Crystal & Symmetry & Functional & Remark & Bulk modulus [GPa] \\
\hline
Y₂PtAl & P4/mmm, tetragonal & MACE-MPA-0 (machine-learned potential) & - & 82 \\
CdCo₃O₄ & Pm3̄m, cubic & PET-OMat-S (machine-learned potential) & not the ground state & 151 \\
Ba4SrCaO6 & C2/m & MACE-MPA-0 (machine-learned potential) & - & 70 \\
TiSi & C2/c, monoclinic & SevenNet-0 (machine-learned potential) & - & 138 \\
Ge₄S₆SeTe & R3m, rhombohedral & PET-OMat-S (machine-learned potential) & - & 47 \\
CaZn₃Ga & I4mm, tetragonal & MACE-MPA-0 (machine-learned potential) & - & 48 \\
Pt4Cu5Ge & P-1 & DFT-PBEsol & - & 212 \\
LaYTa2O8 & C2 & DFT-PBEsol & - & 154 \\